First-principles data

At the LDA level, Mo3Al (Fm-3m) shows a min. optical phonon freq. at Γ (imag. as negative) of 177.6 cm⁻¹. According to PET-OMat-S (machine-learned potential), TiFeSn (P63/mmc) has a min. optical phonon freq. at Γ (imag. as negative) of -100.5 cm⁻¹. At the rev-vdW-DF2 level, HgClI (P21/m) shows a min. optical phonon freq. at Γ (imag. as negative) of 26.97 cm⁻¹. At the PET-OMAD-S (machine-learned potential) level, Sn3Hg2Pb3S8 (Cm) shows a min. optical phonon freq. at Γ (imag. as negative) of -45.43 cm⁻¹.